Calculated properties

Task: estimate the ωB97M-V//ωB97X-D3(BJ) result for the gas-phase dissociation TiMeCl2 → TiCl2 + CH3 (remark: not checked against measurements).
Answer: energy required to break the bond at T = 0 K 2.47 eV

Q: What does LAK on r2SCAN geometries give for an O atom (bonded to 1 In, 1 Ga and 1 Zn; to 2 In, 1 Ga and 1 Zn without the defect; 3.89 Å from the defect) at an O vacancy holding one H (charge +1; as H on metal; the missing O was bonded to 2 In, 1 Ga and 1 Zn; nearest metals Ga at 1.6 Å, Zn at 2.0 Å, In at 2.2 Å, In at 2.6 Å and Zn at 3.3 Å) in amorphous InGaZnO4 (cooled at 3 K/ps) (remark: such values missed their lab check; a learned potential made the glass)?
A: The ¹⁷O quadrupolar coupling constant C_Q is 4.21 MHz.

Q: What does DFT (r2SCAN) give for Co_{i} migration in TiB2 (titanium diboride) (P6/mmm, hexagonal) (remark: not checked against measurements)?
A: The migration barrier within the (001) plane is 0.22 eV and the barrier to long-range 3D migration is 1.87 eV.

Task: estimate the rev-vdW-DF2//r2SCAN+rVV10 result for the reaction O-[C3H9Si]* + InCp → O-In* + [C3H9Si]C5H5 (InCp = (cyclopentadienyl)indium) at a full inhibitor layer of (dimethylamino)trimethylsilane (bound by SiMe3(NMe2) + H* → SiC3H9* + C2H7N; 2.8 per nm²), less one molecule per cell, on a-SiO2 (4.1 OH/nm²) (slab cell with a surface area of 1.45 nm²) (remark: not checked against measurements; one patch of a glass that a learned potential made; the slab has a lower form).
Answer: apparent activation energy relative to the separated reactants 2.06 eV, reaction barrier from the adsorbed state 2.60 eV, energy of the adsorbed products relative to the separated reactants 0.55 eV and E(separated products) − E(separated reactants) 1.26 eV